{"compound": "TiSi2NbC4", "space_group": "P3m1", "system": "-1.6% biaxial strain in the (0001) plane", "method": "RPBE", "mean density of states in a window of roughly ±0.2 eV centred on EF [states/eV per atom]": 0.321}
{"compound": "tetragonal PrPd2Sb2", "space_group": "I4/mmm", "method": "PBE+U", "mean density of states in a window of roughly ±0.2 eV centred on EF [states/eV per atom]": 1.185, "spin polarisation of the electronic states near the Fermi level [%]": 71.53, "highest spin moment of any atom [μB]": 2.167}
{"compound": "hexagonal CdIn2GeO6", "space_group": "P-6m2", "system": "under 5 GPa pressure", "method": "PBE", "mean density of states in a window of roughly ±0.2 eV centred on EF [states/eV per atom]": 0.087}
{"compound": "hexagonal Zr6NiTe2", "space_group": "P-62m", "system": "+1.2% (0001) biaxial strain", "method": "PBEsol", "mean density of states in a window of roughly ±0.2 eV centred on EF [states/eV per atom]": 0.631, "energy relative to the unstrained structure [meV/atom]": 4.204, "mean in-plane normal stress in the tension-positive convention [GPa]": 2.677}
{"compound": "hexagonal Ti4ZnSnN2", "space_group": "P-6m2", "method": "optB86b-vdW", "mean density of states in a window of roughly ±0.2 eV centred on EF [states/eV per atom]": 0.589}
{"compound": "GaSb", "space_group": "P4/mmm", "method": "PBEsol", "mean density of states in a window of roughly ±0.2 eV centred on EF [states/eV per atom]": 0.462}
{"compound": "hexagonal WZrRuN3", "space_group": "P-6", "system": "lattice parameters set to TaZrRuN3 values", "method": "PBEsol", "mean density of states in a window of roughly ±0.2 eV centred on EF [states/eV per atom]": 0.730}
{"compound": "AlBNAs", "space_group": "Pmm2", "system": "on the lattice of AlBNP", "method": "PBE", "mean density of states in a window of roughly ±0.2 eV centred on EF [states/eV per atom]": 0.167, "mean Fermi velocity ⟨vF⟩ [10⁵ m/s]": 8.636}
{"compound": "Ag6GaSb", "space_group": "Pmm2", "system": "-1.5% uniaxial strain along [100]", "method": "PBEsol", "mean density of states in a window of roughly ±0.2 eV centred on EF [states/eV per atom]": 0.287, "energy relative to the unstrained structure [meV/atom]": 0.949, "applied uniaxial stress (σ > 0 for tension) [GPa]": -1.159}
{"compound": "tetragonal SrNi2Ge2", "space_group": "I4/mmm", "system": "under 9 GPa pressure", "method": "AM05", "mean density of states in a window of roughly ±0.2 eV centred on EF [states/eV per atom]": 0.655}
{"compound": "fluorite-type AuGa2", "method": "r2SCAN+D3(BJ)", "mean density of states in a window of roughly ±0.2 eV centred on EF [states/eV per atom]": 0.285, "mean Fermi velocity ⟨vF⟩ [10⁵ m/s]": 11.66, "isotropic shear modulus μ (Hill approximation) [GPa]": 9.90, "aggregate Young's modulus Y (VRH) [GPa]": 28.64, "elastic stiffness coefficient c11 [GPa]": 102.6, "elastic stiffness coefficient c12 [GPa]": 83.69}
{"compound": "cubic trizinc diarsenide", "space_group": "Pn-3m", "method": "LAK", "remark": "doubtful", "mean density of states in a window of roughly ±0.2 eV centred on EF [states/eV per atom]": 0.100}
{"compound": "hexagonal tantalum monocarbide", "space_group": "P63/mmc", "method": "LAK", "mean density of states in a window of roughly ±0.2 eV centred on EF [states/eV per atom]": 0.392, "mean Fermi velocity ⟨vF⟩ [10⁵ m/s]": 6.714}
{"compound": "hexagonal CoCu", "space_group": "P-6m2", "method": "LDA", "mean density of states in a window of roughly ±0.2 eV centred on EF [states/eV per atom]": 1.195, "mean Fermi velocity ⟨vF⟩ [10⁵ m/s]": 2.763, "spin polarisation of the electronic states near the Fermi level [%]": -65.87, "highest spin moment of any atom [μB]": 1.435}
{"compound": "monoclinic PtNiGeSi", "space_group": "Pm", "method": "SCAN", "mean density of states in a window of roughly ±0.2 eV centred on EF [states/eV per atom]": 0.346}
{"compound": "cubic AgCu2Sn", "space_group": "Fm-3m", "system": "+4.5% (111) biaxial strain", "method": "r2SCAN+rVV10", "mean density of states in a window of roughly ±0.2 eV centred on EF [states/eV per atom]": 0.235}
{"compound": "tetragonal LaNi2Ge2", "space_group": "I4/mmm", "system": "lattice parameters set to LaNi2P2 values", "method": "WC", "mean density of states in a window of roughly ±0.2 eV centred on EF [states/eV per atom]": 0.806}
{"compound": "cubic tetranickel nitride", "space_group": "P-43m", "method": "PBE", "remark": "doubtful", "mean density of states in a window of roughly ±0.2 eV centred on EF [states/eV per atom]": 0.914}
{"compound": "rhombohedral FePSe3", "space_group": "R-3", "system": "-1.5% (0001) biaxial strain, out-of-plane dimension fixed", "method": "PBEsol", "remark": "doubtful", "mean density of states in a window of roughly ±0.2 eV centred on EF [states/eV per atom]": 0.506}
{"compound": "trigonal NiAl2", "space_group": "P-3m1", "method": "PBEsol", "mean density of states in a window of roughly ±0.2 eV centred on EF [states/eV per atom]": 0.421}
{"compound": "orthorhombic PtNiGe2", "space_group": "Pmc21", "method": "revPBE", "mean density of states in a window of roughly ±0.2 eV centred on EF [states/eV per atom]": 0.277}
{"compound": "LaIrGe3", "space_group": "I4mm", "system": "at 6 GPa", "method": "r2SCAN", "mean density of states in a window of roughly ±0.2 eV centred on EF [states/eV per atom]": 0.285}
{"compound": "tetragonal Ti2IrCu", "space_group": "P4/mmm", "method": "PBEsol", "mean density of states in a window of roughly ±0.2 eV centred on EF [states/eV per atom]": 0.891, "mean Fermi velocity ⟨vF⟩ [10⁵ m/s]": 2.140}
{"compound": "SnCuO2", "space_group": "P4mm", "method": "PBE+D3(BJ)", "mean density of states in a window of roughly ±0.2 eV centred on EF [states/eV per atom]": 0.434, "mean Fermi velocity ⟨vF⟩ [10⁵ m/s]": 3.303}
{"compound": "orthorhombic TiTaSi4", "space_group": "Amm2", "method": "PBEsol", "mean density of states in a window of roughly ±0.2 eV centred on EF [states/eV per atom]": 0.428}
{"compound": "monoclinic Ta3W2Ru5", "space_group": "P2/m", "method": "LDA (VWN)", "mean density of states in a window of roughly ±0.2 eV centred on EF [states/eV per atom]": 0.636}
{"compound": "L10 PtZn", "space_group": "P4/mmm", "system": "-1% biaxial strain in the (001) plane", "method": "MS2", "mean density of states in a window of roughly ±0.2 eV centred on EF [states/eV per atom]": 0.235, "mean Fermi velocity ⟨vF⟩ [10⁵ m/s]": 11.04}
{"compound": "WMo3", "space_group": "P2/m", "system": "-3% biaxial strain in the (001) plane", "method": "BLYP", "mean density of states in a window of roughly ±0.2 eV centred on EF [states/eV per atom]": 0.625}
{"compound": "monoclinic Ti2PtNiSi4", "space_group": "Pm", "method": "PBEsol", "mean density of states in a window of roughly ±0.2 eV centred on EF [states/eV per atom]": 0.315}
{"compound": "monoclinic Si3C2", "space_group": "Cm", "method": "PBE", "mean density of states in a window of roughly ±0.2 eV centred on EF [states/eV per atom]": 0.152}
{"compound": "MgTiOs2C4", "space_group": "P4mm", "method": "rSCAN", "mean density of states in a window of roughly ±0.2 eV centred on EF [states/eV per atom]": 0.438}
{"compound": "rhombohedral ordered In0.5Ga0.5As0.5Sb0.5", "space_group": "R3m", "system": "+3.6% (0001) biaxial strain, out-of-plane dimension fixed", "method": "PBE", "mean density of states in a window of roughly ±0.2 eV centred on EF [states/eV per atom]": 0.119, "energy relative to the unstrained structure [meV/atom]": 22.32, "mean in-plane normal stress in the tension-positive convention [GPa]": 3.049}